MACE-MPA-0 (machine-learned potential) gives KCa2BiO5 (Immm) an E_form of -2.08 eV/atom. SCAN gives GeHfMg₂O₆ (R3, #146) an E_form of -2.95 eV/atom. PBEsol predicts that Al₃B₁₀Mg₂ (P6/mmm, #191) has an E_form of -0.15 eV/atom. HSE06 gives Cs2KMoBr6 (Fm-3m) an E_form of -1.56 eV/atom. MACE-MPA-0 (machine-learned potential) predicts that In₃Te₄TlZr (P-1, #2) has an E_form of -0.45 eV/atom. HSE06 predicts that AsFeTi (P-62m, #189) has an E_form of -0.33 eV/atom. rMS-RPBEl predicts that Al₂FeSc (P4/mmm, #123) (remark: doubtful: it includes the strain energy of another functional's geometry) has an E_form of -0.32 eV/atom. PBEsol predicts that NiPtTe₁₀ (C2/m, #12) has an E_form of -0.13 eV/atom. HSE06+D3(BJ) gives Br₄I₄LaSc₃ (Cm, #8) an E_form of -1.77 eV/atom. HSE06 predicts that BaCaZnBi2 (Cmc21) has an E_form of -0.86 eV/atom. r2SCAN predicts that Ga₄SrY (I-4m2, #119) has an E_form of -0.63 eV/atom. PET-OMat-S (machine-learned potential) predicts that InV₂ (I4/mmm, #139) has an E_form of 0.05 eV/atom. r2SCAN gives LaSiZn (I-4m2, #119) an E_form of -0.69 eV/atom. LAK gives Ba2Sr2RhAu (P-4m2) (remark: doubtful: it includes the strain energy of another functional's geometry) an E_form of -0.39 eV/atom. WC predicts that In₃La₃Rh₂ (P-62m, #189) (remark: doubtful: it includes the strain energy of another functional's geometry) has an E_form of -0.63 eV/atom. r2SCAN+D3(BJ) gives AtPoRh (C2/m, #12) an E_form of -0.35 eV/atom.